First-principles data

HSE gives In3O12Sb5 (I-43m) a calculated E_g^dir of 3.55 eV, a calculated energy gap including spin-orbit interaction of 3.54 eV and a calculated lowest direct bandgap including spin-orbit interaction of 3.54 eV.

r²SCAN predicts that HgNp2O9Rb3 (P-3m1) has a calculated E_g^dir of 0.71 eV and a calculated energy gap including spin-orbit interaction of 0.40 eV.